Computed values

Task: estimate the DFT (r2SCAN) result for an In atom (bonded to 6 O; 3.55 Å from the defect) at an O vacancy (charge 0; the missing O was bonded to 2 In and 2 Zn; nearest metals Zn at 1.8 Å, In at 1.9 Å, Zn at 2.2 Å, In at 2.5 Å and In at 2.9 Å) in amorphous 2:1:2 indium-gallium-zinc oxide (remark: not checked against measurements; a learned potential made the glass; it may ionize in a larger cell; with the core hole its sign may differ).
Answer: initial-state contribution to the In 1s binding energy shift from the average over In atoms in the defect-free film 0.18 eV and change in the atom's initial-state In 1s binding energy on introducing the defect 0.11 eV

Q: What does DFT (r2SCAN) give for an In atom (bonded to 5 O; to 6 O without the defect; 2.47 Å from the defect) at an O vacancy (charge +2; the missing O was bonded to 1 In, 1 Ga and 1 Zn; nearest metals Ga at 2.3 Å, In at 2.5 Å, Zn at 2.7 Å, Ga at 2.7 Å and Ga at 3.2 Å) in glassy InGaZnO₄ (remark: not checked against measurements; a learned potential made the glass; without the cell's charged background, about 0.2 eV higher per unit of positive charge; with the core hole its sign may differ)?
A: The initial-state contribution to the In 1s binding energy shift from the average over In atoms in the defect-free film is 0.18 eV and the change in the atom's initial-state In 1s binding energy on introducing the defect is 0.40 eV.